gas-phase dissociative ionization e⁻ + BF3(NCMe) → BF3⁺ + MeCN + 2 e⁻, NCMe: acetonitrile by r²SCAN-D4//ωB97X-D3(BJ) (remark: not checked against measurements) → thermochemical threshold at 0 K 15.15 eV
gas-phase dissociative ionization e⁻ + MoCl(PMe3) → Mo(PMe3)⁺ + Cl + 2 e⁻ by CCSD(T)//ωB97X-D3(BJ) (remark: not checked against measurements) → thermochemical threshold at 0 K 9.99 eV
gas-phase DEA channel Sn(OH) + e⁻ → Sn⁻ + OH by B2GP-PLYP-D3(BJ)//ωB97X-D3(BJ) (remark: not checked against measurements) → thermochemical threshold at 0 K 2.61 eV
electron-impact ion-pair formation from gas-phase SiF3(OSiH3) yielding SiF3⁻ and rearranged SiH3O⁺ by CCSD(T)//ωB97X-D3(BJ) (remark: not checked against measurements) → thermochemical threshold at 0 K 10.06 eV
gas-phase dissociative ionization e⁻ + BH2(OiPr) → BH2⁺ + OiPr + 2 e⁻ by r²SCAN-D4//ωB97X-D3(BJ) (remark: not checked against measurements) → thermochemical threshold at 0 K 14.30 eV
the gas-phase dissociative electron attachment e⁻ + Ru(allyl)Br → Ru(allyl)⁻ + Br by ωB97M-V//ωB97X-D3(BJ) (remark: not checked against measurements; a ground state's spin is unsure; spin-contaminated; lacks the spin-orbit correction) → thermochemical threshold at 0 K 3.35 eV
gas-phase dissociative electron attachment e⁻ + Ta(O)Me → TaO⁻ + CH3 by B2GP-PLYP-D3(BJ)//ωB97X-D3(BJ) (remark: not checked against measurements; spin-contaminated) → thermochemical threshold at 0 K 1.88 eV
the gas-phase dissociative electron attachment e⁻ + Si(vinyl)Cl2 → SiCl2⁻ + C2H3 by B2GP-PLYP-D3(BJ)//ωB97X-D3(BJ) (remark: not checked against measurements) → thermochemical threshold at 0 K 1.26 eV
gas-phase ion-pair formation e⁻ + Si(SiMe3)F3 → Si(SiMe3)F2⁺ + F⁻ + e⁻ by B2GP-PLYP-D3(BJ)//ωB97X-D3(BJ) (remark: not checked against measurements) → thermochemical threshold at 0 K 10.15 eV
the gas-phase dissociative ionization e⁻ + WO2H2 → WO2H + H⁺ + 2 e⁻ by PBE0-D3(BJ)//ωB97X-D3(BJ) (remark: not checked against measurements) → thermochemical threshold at 0 K 16.98 eV
EI fragmentation of gaseous Zn(NH2) to Zn⁺ (Zn(NH2) + e⁻ → Zn⁺ + NH2 + 2e⁻) by PBE0-D3(BJ)//ωB97X-D3(BJ) (remark: not checked against measurements) → thermochemical threshold at 0 K 10.35 eV
gas-phase electron–InF(NH2) collision process yielding the In(NH2)⁺ fragment ion, a neutral F atom and 2 free electrons by CCSD(T)//ωB97X-D3(BJ) (remark: not checked against measurements) → thermochemical threshold at 0 K 11.02 eV